crystal, space group, system, theory, remark, result
LiNO3, R-3c, -, PET-MAD-S 1.6 (machine-learned potential), -, V/N 9.5 Å³/atom
AlBSb2, -, freestanding sheet, PBEsol, -, average in-plane Young's modulus of the sheet 56.69 N/m
SnSiPAs, R3m, -, LDA, -, Fermi-surface average of vF 10.71 10⁵ m/s
ordered Sn0.2Si0.8C, "P3m1, #156", -, GFN1-xTB (tight binding), without LO-TO splitting, highest phonon wavenumber at q = 0 (without LO–TO splitting) 876 cm-1
rocksalt HfN, "Fm-3m, #225", -, PBE, without LO-TO splitting, highest phonon wavenumber at q = 0 (without LO–TO splitting) 488 cm-1
Li4NbO4 (lithium niobium oxide), "I4/m, #87", +0.5% [100] uniaxial strain, MACE-MPA-0 (machine-learned potential), -, V/N 11.0 Å³/atom
ordered Sn0.125Ge0.125Si0.75, "Amm2, #38", -, GFN1-xTB (tight binding), -, V/N 23.3 Å³/atom
K2NaCl3 (potassium sodium chloride), "P-3m1, #164", under biaxial strain of +2.4% in the (0001) plane, r²SCAN+D3(BJ), -, V/N 27.6 Å³/atom